First-principles data

* RuO2 [P42/mnm], C_i migration: r2SCAN+rVV10 on rescaled r2SCAN geometries (remark: not checked against measurements; run without spin, though r2SCAN would give the crystal moments; one hop wasn't confirmed by a DFT saddle, so a barrier may be higher) migration barrier for diffusion in three dimensions (without zero-point energy) 1.41 eV, migration barrier for diffusion in three dimensions (with zero-point energy from r2SCAN) 1.37 eV
* Pd2Si [P-62m], C migration by the interstitial mechanism: PBEsol on rescaled r2SCAN geometries (remark: not checked against measurements; one hop wasn't confirmed by a DFT saddle, so a barrier may be higher) migration barrier for diffusion in three dimensions (without zero-point energy) 1.40 eV, migration barrier for diffusion in three dimensions (with zero-point energy from r2SCAN) 1.40 eV
* OsAl [Pm-3m], P_i migration: PBEsol on rescaled r2SCAN geometries (remark: not checked against measurements) migration barrier for diffusion in three dimensions (without zero-point energy) 0.49 eV, migration barrier for diffusion in three dimensions (with zero-point energy from r2SCAN) 0.46 eV
* MoN [Pnma], P_i migration, host N pushed off its site and replaced by P in the relaxed initial state: r2SCAN meta-GGA (remark: not checked against measurements; the small cell strains the interstitial, raising its energy; the small cell strains the saddle, raising its energy; a lower path may have been missed; reaching this path from the most stable site may cost more) migration barrier for diffusion in three dimensions (without zero-point energy) 3.85 eV, migration barrier for diffusion in three dimensions (with zero-point energy) 3.83 eV